Simulation summary

| formula | space group | theory | result |
|---|---|---|---|
| PbTlCdY | Pmmm | PBEsol, quasi-harmonic to first order | mean linear thermal expansivity at 300 K calculated with the PBEsol functional 19.2 ppm/°C; average Grüneisen parameter at 300 K (PBEsol) 2.02; PBEsol thermal pressure coefficient at 300 K 3.33 MPa/K |
| Th₃La | Pm3̄m | PBEsol, quasi-harmonic to first order | mean linear thermal expansivity at 300 K calculated with the PBEsol functional 13.5 ppm/°C; average linear thermal expansion coefficient from 300 to 1000 K calculated with PBEsol 14.6 ppm/°C; average Grüneisen parameter at 300 K (PBEsol) 1.44; PBEsol thermal pressure coefficient at 300 K 2.00 MPa/K |
| hexagonal zirconium(II) oxide | - | PBEsol, quasi-harmonic to first order | mean linear thermal expansivity at 300 K calculated with the PBEsol functional 6.5 ppm/°C; average linear thermal expansion coefficient from 300 to 1000 K calculated with PBEsol 7.7 ppm/°C; average Grüneisen parameter at 300 K (PBEsol) 1.55 |
| AlRe₃Sc₂ | P6₃/mmc | PBEsol, quasi-harmonic to first order | mean linear thermal expansivity at 300 K calculated with the PBEsol functional 6.5 ppm/°C; average linear thermal expansion coefficient from 300 to 1000 K calculated with PBEsol 7.0 ppm/°C; average Grüneisen parameter at 300 K (PBEsol) 1.59; PBEsol thermal pressure coefficient at 300 K 3.69 MPa/K |
| Ca5Rh6Sb6 | Im-3m | PBEsol, quasi-harmonic to first order | mean linear thermal expansivity at 300 K calculated with the PBEsol functional 11.1 ppm/°C; average linear thermal expansion coefficient from 300 to 1000 K calculated with PBEsol 11.5 ppm/°C; average Grüneisen parameter at 300 K (PBEsol) 1.55; PBEsol thermal pressure coefficient at 300 K 2.93 MPa/K |
| Zr₃B₅C | P6̄2m | PBEsol, quasi-harmonic to first order | mean linear thermal expansivity at 300 K calculated with the PBEsol functional 5.5 ppm/°C; average linear thermal expansion coefficient from 300 to 1000 K calculated with PBEsol 7.3 ppm/°C; average Grüneisen parameter at 300 K (PBEsol) 1.50; PBEsol thermal pressure coefficient at 300 K 4.14 MPa/K |
| Heusler InPd₂Dy | - | PBEsol, quasi-harmonic to first order | mean linear thermal expansivity at 300 K calculated with the PBEsol functional 15.6 ppm/°C; average linear thermal expansion coefficient from 300 to 1000 K calculated with PBEsol 15.9 ppm/°C; average Grüneisen parameter at 300 K (PBEsol) 2.53; PBEsol thermal pressure coefficient at 300 K 5.58 MPa/K |
| Hf₂CrMgN₄ | I4̄m2 | PBEsol, quasi-harmonic to first order | mean linear thermal expansivity at 300 K calculated with the PBEsol functional 7.7 ppm/°C; average linear thermal expansion coefficient from 300 to 1000 K calculated with PBEsol 9.2 ppm/°C; average Grüneisen parameter at 300 K (PBEsol) 1.70 |